Simulation summary

When an ultrathin sheet of Hf2TiS6 (space group No. 12) (2-layer) is calculated with r2SCAN+D3(BJ), the electron affinity χ is 5.6 eV.

We ran DFT-PBE on the (010) face of ordered Sn0.4Ge0.6Se0.4Te0.6 (space group No. 8) (t_film = 8.3 Å) and found that its electron affinity χ is 4.0 eV.